Calculated properties

InAl3 (space group R-3m, rhombohedral), neutral In on the Al site, 36-atom supercell at -1.5% equibiaxial strain parallel to (111), In-rich growth conditions
functional: MACE-MPA-0 (machine-learned potential)
formation enthalpy: 0.49 eV

NbHfN2 (space group P3m1, trigonal), neutral vacancy on the N sublattice, supercell size: 36 atoms, reference: pure elements
functional: GGA-PBE
remark: doubtful: it includes the strain energy of another functional's geometry
formation enthalpy: 2.87 eV

Ge3Si2C (space group P3m1), neutral C vacancy, 24-atom cell, from the pure elements
functional: optB88-vdW
remark: doubtful: it includes the strain energy of another functional's geometry
formation enthalpy: -2.20 eV

osbornite (TiN), neutral H interstitial, Ti-rich limit, 32-atom supercell
functional: PET-OMat-S (machine-learned potential)
formation enthalpy: 2.21 eV